DFT results

With hybrid DFT (HSE06), we obtain for Ag at the Hf position in monoclinic hafnium(IV) oxide [P21/c, No. 14] (net spin 1 μB at charge -2 and 0 μB at charge -3) (remark: the host also self-traps holes; such values missed their lab check) a luminescence band width at 0 K for capture of a hole by the defect with charge -3 of 0.43 eV. With DFT (r2SCAN), we obtain for the complex formed by a substitutional Ga dopant and a substitutional Pt dopant in elemental silicon (net spin 1 μB at charge 0 and 0 μB at charge -1) (remark: the spin is unsure; such values missed their lab check) a luminescence band width at 0 K for capture of a hole by the defect with charge -1 of 0.10 eV. Calculations on Au on Si's site in β-Si3N4 [P63/m] (net spin 1 μB at charge -2 and 0 μB at charge -3) with DFT (r2SCAN) (remark: such values missed their lab check) yield a PL band width W(0 K) for electron capture by the -2 state of 0.43 eV and a luminescence band width at 0 K for capture of a hole by the defect with charge -3 of 0.44 eV. With DFT (r2SCAN), we obtain for interstitial Ta in 4H-SiC [P63mc] (net spin 1 μB at charge +2 and 0 μB at charge +1) (remark: such values missed their lab check) a PL band width W(0 K) for electron capture by the +2 state of 0.32 eV and a luminescence band width at 0 K for capture of a hole by the defect with charge +1 of 0.32 eV.